Co2La3Ge7 [Cmmm] | r2SCAN | states at the Fermi level: 0.56 per eV per atom
AuCu2PS4 [I-42m] | r2SCAN shifted to the HSE06 gap | calculated onset above band gap: 0.16 eV | onset of direct absorption at 10 per μm: 2.65 eV | direct absorption at 589 nm: 2.0 per μm | efficiency of an ideal solar cell 0.5 μm thick by direct absorption: 20.5 %
BaYAg2 [P4/mmm] | r2SCAN | permittivity at 633 nm (ε1): 2.3 | permittivity at 633 nm (ε2): 5.7
Pb3Ba [R-3m] | r2SCAN | plasma frequency: 3.95 eV | rms Fermi velocity: 6.42 ×10⁵ m/s | resistivity times mean free path: 22.4 ×10⁻¹⁶ Ω m² | lowest plasma frequency: 2.88 eV | highest plasma frequency: 5.49 eV | resistivity times mean free path along best axis: 13.1 ×10⁻¹⁶ Ω m²
SnGa11Ag [C2/m] | r2SCAN | absorption of a small sphere in water (400 to 700 nm): 3.6 μm²/μm³ | absorption of a small sphere in water (700 to 1350 nm): 0.97 μm²/μm³
Ti3ZnLa2O10 [I-4m2] | r2SCAN | energy above hull: 45 meV/atom | cohesive energy: 6.53 eV/atom | density: 5.46 g/cm³
ZrBr2 [R3m] | r2SCAN+rVV10 | hole mass (in the ab plane): 0.45 m_e
BaNaBS3 [C2/m] | r2SCAN | distance to the next valence band: 0.06 eV
CsAgS [Cmcm] | r2SCAN+rVV10 | mean Bader basin volume (Cs): 36.0 Å³ | mean Bader basin volume (Ag): 27.8 Å³ | mean Bader basin volume (S): 32.4 Å³
PdPbNaO4 [C2/c] | r2SCAN | distance to the next valence band of its spin: 0.09 eV
Ni2MnTe3 [P21/m] | r2SCAN+rVV10 | site moments (Mn): 3.79 μB
NaCa2IO6 [P21/c] | r2SCAN | hole mass (along b): 14 m_e | hole mass (at 17° from the normal to the ab plane): 18 m_e | hole mass (at 17° from a): 22 m_e